With r²SCAN+rVV10, we obtain for a surface Mo atom (bonded to 10 Mo, and to O of the adsorbate; 0.2 Å above the adsorbate-free surface's top heavy atom; one of 3 alike) beside intact adsorbed Hf(OtBu)4 on bare Mo(110) (coverage 0.65 per nm²) a shortest Mo-Mo bond distance of 2.71 Å, a maximum bond distance r<sub>max</sub>(Mo–Mo) of 3.21 Å and a d(Mo–O_ads) of 2.16 Å.